{"formula": "amorphous HfO2 (6.7 OH per nm²) after substitution of Br for OH at 3.3 per nm²", "case": "recoil ejection of Hf from the surface, kick along the outward normal to the Hf atom, which has 5 Hf-O and 2 Hf-Br bonds to the surface and lies 3.55 Å below the highest atom, 1.19 nm² cell at 0 K", "xc": "r2SCAN molecular dynamics", "remark": "not checked against measurements; may be off, as the trajectory didn't conserve energy well; a learned potential made the glass", "est. post-escape outward K.E. of HfBrO(OH) (recoil energy 22.43 eV) [eV]": 0.73}